Crystal & Space group & System & Theory & Result & experiment \\
\hline
Ba2Zn2AsSbF2 & P4mm & neutral Zn vacancy, 32-atom cell & HSE06 & calculated widest DOS gap near the Fermi level E$_{F}$ 0.708 eV; calculated occupied-unoccupied gap 0.000 eV & - \\
Ga$_{7}$As$_{5}$Sb$_{2}$ & P1, triclinic & - & PBEsol0 & calculated widest DOS gap near the Fermi level E$_{F}$ 1.364 eV; calculated occupied-unoccupied gap 1.364 eV & - \\
Pb$_{3}$Zn$_{2}$S$_{5}$ & Cm, monoclinic & $\mathrm{Sb_{S}}$ center (site 3 of 5), substitution level 1/15 & sX-LDA & calculated widest DOS gap near the Fermi level E$_{F}$ 0.769 eV; calculated occupied-unoccupied gap 0.000 eV; max. atomic spin moment m$_{s}$ 0.306 Bohr magnetons & - \\
GaI$_{2}$ (digallium tetraiodide) & C2/m, monoclinic & - & optB88-vdW & calculated widest DOS gap near the Fermi level E$_{F}$ 1.085 eV; calculated occupied-unoccupied gap 1.085 eV & - \\
scheelite-type BaWO4 & I41/a & - & AM05 & calculated widest DOS gap near the Fermi level E$_{F}$ 4.729 eV; calculated occupied-unoccupied gap 4.729 eV & - \\
anatase (titanium(IV) oxide) & - & $\mathrm{Pd_{Ti}}$ center, x_Pd = 25% & HSE06 & calculated widest DOS gap near the Fermi level E$_{F}$ 2.746 eV; calculated occupied-unoccupied gap 2.746 eV & undoped TiO2 (anatase, I41/amd): band gap = 3.2 eV (bulk) \\
La$_{3}$BiO$_{7}$ & Cmcm, orthorhombic & - & HSEsol & calculated widest DOS gap near the Fermi level E$_{F}$ 2.868 eV; calculated occupied-unoccupied gap 2.868 eV & - \\
Zn$_{2}$SnSe$_{4}$ & I$\bar{4}$2m, tetragonal & $\mathrm{Sb_{Sn}}$ center, substitution level 1/5 & HSE06 & calculated widest DOS gap near the Fermi level E$_{F}$ 0.859 eV; calculated occupied-unoccupied gap 0.598 eV; cell spin magnetic moment 1 Bohr magnetons; max. atomic spin moment m$_{s}$ 0.146 Bohr magnetons & - \\